Relaxed structures from a DFT study of Se on P's site at the In core of the 90° Shockley partial in InP (F-43m)

They can include metastable forms and reference structures, such as a clean host or a free molecule. Learned potentials proposed many of the starting structures, and made any amorphous part.

The defect in the dipole's cell (In288P287Se, net moment 1 μB), relaxed in r2SCAN:
576
Lattice="20.4103 -20.5032 0.021 22.9027 20.5032 -0.0398 0 0 16.707" pbc="T T T"
In 23.596 -16.633 0.028
P 16.278 -14.091 0.013
In 18.695 -13.236 0.011
P 11.418 -10.669 0.025
P 18.674 -10.675 0.006
P 21.137 -7.26 0.002
P 28.302 -7.267 -0.003
In 8.96 -6.396 0.028
In 23.547 -6.397 -0.002
In 30.703 -6.432 0.016
P 30.776 -3.872 0
P 37.689 -3.926 -0.004
In 3.968 -2.986 0.019
In 18.936 -2.984 -0.003
P 19.364 -0.451 -0.009
In 1.1 0.432 0.02
P 36.876 2.934 -0.003
P 22.073 2.991 -0.013
In 17.38 3.902 -0.007
In 24.492 3.864 -0.016
In 39.284 3.851 -0.022
P 17.441 6.444 0.001
P 24.6 6.421 -0.009
P 31.883 6.359 0.035
In 34.306 7.247 -0.004
In 19.834 7.284 -0.008
In 27.022 7.263 -0.003
P 12.649 9.792 -0.019
P 19.842 9.834 0
P 27.054 9.827 -0.006
In 15.044 10.63 0.025
In 22.237 10.693 -0.011
In 29.474 10.678 0.008
P 29.442 13.246 -0.011
P 22.184 13.251 -0.015
In 17.389 14.032 -0.007
In 24.587 14.102 -0.017
P 24.462 16.661 -0.035
In 19.633 17.495 -0.028
P 8.873 -3.829 0.052
P 3.539 -0.443 0.086
In 31.873 3.775 0.102
P 15.005 13.175 0.078
In 8.272 0.461 0.164
In 14.561 0.595 0.191
In 33.176 -3.072 0.262
P 33.925 -0.618 0.875
In 12.075 0.597 1.462
P 36 -0.617 1.768
P 12.762 -3.723 1.94
In 12.679 -6.305 2.035
P 30.04 -0.495 1.994
In 25.386 0.445 1.989
P 11.422 3.033 2.013
In 6.75 3.908 2.044
In 13.787 3.943 2.047
In 9.068 7.288 2.031
P 17.619 -17.508 2.097
In 20.024 -16.645 2.103
P 19.91 -14.091 2.096
P 27.085 -14.055 2.066
In 15.026 -13.269 2.103
In 22.312 -13.231 2.097
P 15.036 -10.687 2.097
P 22.284 -10.677 2.089
P 29.45 -10.677 2.074
In 31.862 -9.895 2.084
In 10.217 -9.773 2.12
In 17.462 -9.824 2.097
In 24.685 -9.819 2.086
P 31.847 -7.36 2.086
P 17.518 -7.257 2.101
P 24.721 -7.266 2.084
P 10.238 -7.184 2.114
In 19.945 -6.402 2.092
In 27.122 -6.419 2.081
P 27.226 -3.863 2.071
P 5.221 -3.822 2.116
P 20.1 -3.843 2.097
In 36.516 -3.125 2.101
In 22.526 -2.966 2.078
In 29.623 -3.034 2.084
In 15.291 -2.927 2.06
P 15.907 -0.44 2.118
P 22.943 -0.426 2.058
In 18.282 0.428 2.106
In 40.843 0.446 2.052
In 4.778 0.453 2.149
P 4.388 2.991 2.076
P 18.508 2.984 2.08
P 25.71 2.992 2.059
In 35.542 3.712 2.086
In 28.168 3.82 2.067
In 20.902 3.855 2.08
P 35.507 6.315 2.071
P 21.005 6.412 2.082
P 28.244 6.391 2.079
P 13.84 6.475 2.079
In 30.678 7.236 2.128
In 16.247 7.265 2.09
In 23.407 7.279 2.082
P 16.245 9.808 2.109
P 23.437 9.839 2.081
P 30.706 9.821 2.096
In 18.635 10.664 2.09
In 25.847 10.694 2.082
P 18.584 13.216 2.09
P 25.811 13.257 2.074
In 20.968 14.085 2.076
In 28.226 14.117 2.083
P 20.838 16.64 2.059
In 23.222 17.508 2.054
P 22.843 20.055 2.057
In 34.228 -6.531 2.212
In 7.639 -2.93 2.166
P 33.034 2.877 2.238
P 7.223 -0.389 2.285
P 34.167 -3.998 2.382
In 32.358 0.397 2.633
P 12.319 -0.419 3.853
In 28.832 0.424 4.033
In 37.1 0.419 3.996
In 11.649 -2.884 4.095
P 26.443 -0.438 4.128
P 39.585 -0.44 4.079
P 14.923 2.973 4.118
P 7.876 3.102 4.144
In 39.281 3.837 4.14
In 10.267 3.941 4.114
P 10.258 6.48 4.118
P 24.436 16.646 4.147
In 19.64 17.526 4.139
P 21.224 -17.517 4.187
In 23.618 -16.652 4.192
P 16.275 -14.104 4.184
P 23.505 -14.101 4.181
In 18.692 -13.245 4.183
In 25.899 -13.246 4.173
P 11.423 -10.683 4.199
P 18.677 -10.685 4.18
P 25.855 -10.697 4.172
In 28.252 -9.868 4.167
In 13.835 -9.771 4.176
In 21.088 -9.826 4.178
P 21.14 -7.269 4.175
P 28.25 -7.329 4.17
P 13.864 -7.184 4.157
In 30.663 -6.588 4.18
In 16.314 -6.366 4.185
In 23.546 -6.401 4.169
In 9.03 -6.244 4.201
P 30.642 -4.067 4.156
P 37.704 -3.901 4.202
P 16.434 -3.802 4.192
P 23.687 -3.846 4.164
P 9.07 -3.635 4.209
In 3.933 -2.991 4.194
In 18.902 -2.964 4.178
In 26.093 -2.984 4.157
P 3.536 -0.447 4.179
P 19.359 -0.433 4.234
In 1.129 0.436 4.162
In 14.718 0.402 4.194
In 21.791 0.438 4.175
P 29.359 2.946 4.178
P 22.087 2.989 4.163
P 36.85 2.968 4.158
In 17.314 3.833 4.16
In 24.507 3.855 4.152
P 17.409 6.39 4.177
P 24.617 6.419 4.162
P 31.879 6.351 4.238
In 34.309 7.23 4.166
In 12.656 7.291 4.167
In 19.804 7.251 4.17
In 27.037 7.277 4.163
P 12.642 9.828 4.17
P 19.827 9.806 4.174
P 27.08 9.848 4.164
In 15.052 10.618 4.206
In 22.222 10.676 4.169
In 29.502 10.728 4.176
P 22.173 13.234 4.164
P 29.51 13.312 4.163
In 17.391 14.049 4.185
In 24.573 14.09 4.16
In 31.856 3.767 4.322
P 15.026 13.154 4.255
In 8.363 0.589 4.409
In 32.932 -3.117 4.462
P 32.249 -0.635 5.104
In 10.855 0.59 5.658
P 30.171 -0.635 5.944
P 36.127 -0.494 6.145
In 29.584 -3.127 6.231
In 40.826 0.432 6.164
In 25.357 0.459 6.244
P 11.434 3.038 6.176
In 20.892 3.841 6.247
In 13.825 3.861 6.221
In 28.134 3.853 6.24
P 13.836 6.415 6.236
In 9.067 7.28 6.218
In 23.405 7.265 6.249
P 25.802 13.239 6.245
In 20.969 14.093 6.25
In 28.214 14.1 6.242
P 20.834 16.651 6.232
In 23.219 17.522 6.233
P 22.859 20.072 6.207
P 17.598 -17.517 6.271
In 20.01 -16.658 6.273
P 19.9 -14.101 6.273
P 27.083 -14.064 6.273
In 15.068 -13.225 6.273
In 22.306 -13.245 6.269
P 15.053 -10.656 6.26
P 22.276 -10.688 6.268
P 29.451 -10.68 6.257
In 31.856 -9.874 6.284
In 10.218 -9.772 6.284
In 17.478 -9.814 6.266
In 24.675 -9.826 6.257
P 17.531 -7.254 6.258
P 24.707 -7.274 6.26
P 31.846 -7.337 6.292
P 10.234 -7.182 6.282
In 19.955 -6.401 6.261
In 27.11 -6.448 6.261
In 12.673 -6.302 6.267
P 27.19 -3.897 6.257
P 5.201 -3.848 6.267
P 20.107 -3.847 6.254
P 12.744 -3.716 6.274
In 22.531 -2.975 6.255
In 36.503 -3.038 6.273
In 7.61 -2.926 6.27
In 15.252 -2.912 6.302
P 6.982 -0.439 6.323
P 22.95 -0.437 6.26
In 4.617 0.43 6.303
In 18.122 0.434 6.307
P 4.379 2.986 6.261
P 18.484 2.978 6.253
P 25.691 3.004 6.251
In 35.633 3.838 6.282
In 6.752 3.892 6.256
P 21 6.401 6.255
P 28.234 6.415 6.259
P 35.555 6.402 6.258
In 16.232 7.248 6.267
In 30.666 7.262 6.303
P 16.242 9.795 6.291
P 23.433 9.826 6.254
P 30.702 9.839 6.27
In 18.634 10.651 6.262
In 25.844 10.678 6.252
P 18.591 13.201 6.263
In 34.237 -6.523 6.357
P 15.658 -0.376 6.417
P 33.215 2.937 6.418
P 34.187 -3.984 6.465
In 33.823 0.449 6.814
P 10.573 -0.436 8.033
In 29.126 0.431 8.178
In 37.349 0.395 8.191
In 25.891 -13.194 8.342
P 25.872 -10.649 8.347
In 28.277 -9.817 8.342
P 13.896 -7.23 8.33
P 16.488 -3.843 8.345
P 23.694 -3.838 8.347
In 18.934 -2.984 8.349
In 26.102 -2.959 8.339
In 11.274 -2.904 8.263
P 19.362 -0.45 8.344
P 39.746 -0.452 8.293
P 26.635 -0.432 8.259
In 21.768 0.442 8.328
P 7.933 2.982 8.32
P 22.072 2.99 8.34
P 29.393 2.975 8.306
P 15.002 3.108 8.334
In 39.284 3.85 8.331
In 10.294 3.898 8.273
In 17.38 3.903 8.347
In 24.492 3.864 8.337
P 10.256 6.442 8.298
P 24.6 6.42 8.345
In 34.306 7.247 8.349
In 12.658 7.253 8.322
In 19.834 7.284 8.346
P 12.649 9.792 8.335
P 27.054 9.826 8.347
In 22.237 10.692 8.342
P 22.183 13.249 8.339
P 29.441 13.246 8.339
In 17.389 14.032 8.347
In 24.585 14.101 8.333
P 24.456 16.659 8.319
In 19.633 17.495 8.326
P 21.214 -17.518 8.363
In 23.605 -16.649 8.358
P 16.278 -14.092 8.366
P 23.508 -14.092 8.357
In 18.695 -13.237 8.363
P 11.418 -10.669 8.378
P 18.674 -10.675 8.36
In 13.843 -9.802 8.355
In 21.088 -9.819 8.355
P 21.137 -7.26 8.355
P 28.302 -7.267 8.35
In 8.951 -6.373 8.37
In 16.337 -6.396 8.351
In 23.548 -6.398 8.352
In 30.702 -6.432 8.369
P 30.776 -3.872 8.354
P 37.689 -3.926 8.351
P 8.856 -3.815 8.368
In 3.96 -2.98 8.36
P 3.535 -0.441 8.427
In 1.11 0.432 8.364
In 8.186 0.409 8.383
P 36.875 2.934 8.351
P 17.442 6.444 8.354
P 31.883 6.359 8.389
In 27.022 7.262 8.351
P 19.841 9.834 8.353
In 15.044 10.63 8.379
In 29.473 10.68 8.36
P 15.005 13.175 8.431
In 14.554 0.597 8.55
In 31.873 3.775 8.455
In 33.175 -3.071 8.615
P 33.924 -0.618 9.228
In 12.063 0.601 9.81
P 36 -0.616 10.125
P 12.759 -3.718 10.282
P 30.04 -0.495 10.349
In 25.387 0.445 10.342
P 19.91 -14.091 10.449
P 27.083 -14.05 10.416
In 22.312 -13.231 10.441
P 15.037 -10.687 10.449
P 22.284 -10.677 10.441
P 29.45 -10.676 10.427
In 31.862 -9.895 10.437
In 17.463 -9.824 10.45
In 24.685 -9.818 10.44
P 31.847 -7.36 10.439
P 24.721 -7.265 10.438
In 19.945 -6.403 10.445
In 27.122 -6.419 10.434
In 12.679 -6.299 10.386
P 27.226 -3.863 10.425
P 20.1 -3.843 10.449
In 22.526 -2.966 10.431
In 29.623 -3.034 10.437
In 15.289 -2.929 10.411
P 22.944 -0.427 10.41
In 40.843 0.445 10.406
P 4.389 2.994 10.423
P 11.423 3.04 10.366
P 18.508 2.984 10.434
P 25.71 2.992 10.413
In 35.543 3.712 10.44
In 28.168 3.82 10.421
In 6.751 3.914 10.369
In 13.788 3.946 10.398
In 20.902 3.855 10.434
P 35.507 6.315 10.425
P 21.005 6.412 10.436
P 28.244 6.391 10.432
P 13.841 6.477 10.431
In 9.067 7.289 10.376
In 16.248 7.266 10.443
In 23.407 7.279 10.435
P 23.437 9.839 10.434
P 30.706 9.821 10.448
In 18.636 10.665 10.443
In 25.847 10.694 10.434
P 18.584 13.216 10.444
P 25.811 13.257 10.426
In 20.969 14.086 10.429
In 28.226 14.118 10.429
P 20.838 16.641 10.414
In 23.223 17.508 10.405
P 22.843 20.055 10.403
P 17.619 -17.508 10.451
In 20.024 -16.645 10.45
In 15.026 -13.269 10.455
In 10.216 -9.771 10.47
P 17.519 -7.257 10.453
P 10.238 -7.181 10.452
P 5.221 -3.821 10.458
In 36.516 -3.123 10.456
In 7.64 -2.926 10.482
P 15.907 -0.442 10.471
In 18.282 0.428 10.46
In 4.779 0.456 10.477
In 30.678 7.236 10.481
P 16.245 9.809 10.463
In 34.228 -6.531 10.565
P 7.224 -0.386 10.6
P 33.034 2.877 10.592
P 34.167 -3.998 10.736
In 32.358 0.397 10.986
P 12.319 -0.412 12.212
In 37.103 0.42 12.348
In 11.673 -2.881 12.445
P 39.587 -0.439 12.434
In 28.832 0.425 12.387
P 21.222 -17.516 12.539
In 23.608 -16.636 12.523
P 16.275 -14.103 12.538
P 23.502 -14.09 12.532
In 18.692 -13.245 12.535
In 25.901 -13.245 12.523
P 11.422 -10.681 12.55
P 18.677 -10.685 12.533
P 25.855 -10.697 12.527
In 28.253 -9.867 12.519
In 13.835 -9.771 12.528
In 21.089 -9.827 12.53
P 21.14 -7.269 12.528
P 28.25 -7.328 12.524
P 13.864 -7.184 12.507
In 30.664 -6.587 12.533
In 16.315 -6.367 12.537
In 23.546 -6.401 12.523
In 9.037 -6.262 12.542
P 30.643 -4.067 12.509
P 16.435 -3.803 12.543
P 23.687 -3.846 12.518
P 9.084 -3.64 12.53
In 3.941 -2.997 12.533
In 18.904 -2.964 12.531
In 26.093 -2.984 12.511
P 3.54 -0.449 12.518
P 26.443 -0.438 12.481
In 1.12 0.436 12.506
In 14.723 0.406 12.546
In 21.792 0.438 12.528
P 29.359 2.946 12.532
P 14.924 2.975 12.47
P 22.088 2.989 12.516
P 36.851 2.968 12.512
P 7.872 3.111 12.479
In 17.316 3.834 12.514
In 39.281 3.838 12.493
In 24.508 3.856 12.505
In 10.268 3.955 12.458
P 17.409 6.391 12.53
P 24.617 6.42 12.516
P 10.257 6.488 12.469
In 34.309 7.231 12.519
In 12.658 7.293 12.518
In 19.805 7.252 12.523
In 27.037 7.277 12.517
P 12.642 9.829 12.523
P 19.828 9.808 12.527
P 27.08 9.849 12.517
In 22.223 10.678 12.522
In 29.503 10.725 12.528
P 22.175 13.236 12.517
P 29.51 13.313 12.512
In 17.392 14.05 12.538
In 24.575 14.092 12.51
P 24.442 16.65 12.501
In 19.641 17.527 12.493
P 37.705 -3.901 12.556
P 19.361 -0.433 12.587
In 8.461 0.615 12.622
P 31.879 6.351 12.591
In 15.052 10.618 12.559
P 15.026 13.154 12.608
In 31.857 3.767 12.675
In 32.933 -3.117 12.815
P 32.25 -0.635 13.457
In 10.879 0.596 14.03
P 30.172 -0.635 14.298
P 36.129 -0.494 14.497
In 40.828 0.433 14.518
P 11.426 3.048 14.527
P 17.6 -17.517 14.624
In 20.01 -16.657 14.627
P 19.9 -14.1 14.627
P 27.084 -14.068 14.626
In 15.068 -13.225 14.626
In 22.303 -13.241 14.623
P 15.053 -10.656 14.613
P 22.276 -10.686 14.621
P 29.45 -10.678 14.611
In 31.856 -9.874 14.637
In 10.219 -9.775 14.637
In 17.478 -9.815 14.619
In 24.676 -9.826 14.612
P 17.531 -7.255 14.611
P 24.707 -7.275 14.615
P 31.845 -7.337 14.646
P 10.235 -7.183 14.635
In 19.955 -6.402 14.615
In 27.11 -6.448 14.614
In 12.678 -6.308 14.62
P 27.19 -3.897 14.611
P 5.206 -3.845 14.62
P 20.107 -3.848 14.608
P 12.752 -3.72 14.626
In 7.658 -3.103 14.618
In 29.585 -3.127 14.584
In 22.531 -2.975 14.609
In 36.503 -3.038 14.626
P 22.95 -0.437 14.613
In 25.358 0.46 14.598
P 4.371 3.037 14.614
P 18.485 2.979 14.607
P 25.692 3.004 14.604
In 20.893 3.842 14.6
In 35.634 3.839 14.635
In 6.765 3.89 14.6
In 13.828 3.859 14.574
In 28.135 3.853 14.594
P 13.834 6.413 14.59
P 21.001 6.403 14.609
P 28.234 6.415 14.613
P 35.555 6.403 14.611
In 16.231 7.247 14.62
In 9.068 7.283 14.572
In 23.406 7.267 14.602
P 16.242 9.794 14.645
P 23.435 9.828 14.607
P 30.702 9.839 14.623
In 18.634 10.651 14.616
In 25.846 10.679 14.605
P 18.592 13.201 14.617
P 25.802 13.244 14.598
In 20.97 14.094 14.603
In 28.217 14.089 14.595
P 20.838 16.652 14.585
In 23.223 17.523 14.587
P 22.865 20.074 14.561
In 34.237 -6.523 14.711
In 15.263 -2.913 14.656
Se 6.963 -0.455 14.7
In 18.127 0.435 14.66
In 4.468 0.503 14.655
In 30.667 7.262 14.657
P 34.187 -3.984 14.819
P 15.663 -0.376 14.767
P 33.216 2.937 14.771
In 33.825 0.449 15.166
P 10.582 -0.452 16.377
In 29.125 0.431 16.531
In 37.351 0.396 16.542
In 11.296 -2.928 16.624
P 39.747 -0.452 16.645
P 26.634 -0.432 16.613
In 10.302 3.908 16.634
P 21.214 -17.517 16.718
P 23.506 -14.082 16.714
In 25.894 -13.198 16.7
P 25.873 -10.652 16.701
In 13.844 -9.804 16.709
In 21.087 -9.819 16.71
In 28.278 -9.817 16.697
P 13.897 -7.232 16.685
In 16.338 -6.397 16.705
P 16.49 -3.843 16.701
P 23.694 -3.838 16.7
In 26.102 -2.959 16.692
In 21.769 0.443 16.681
P 7.933 2.992 16.678
P 29.393 2.975 16.66
P 15.001 3.107 16.688
P 10.255 6.448 16.654
In 12.66 7.253 16.677
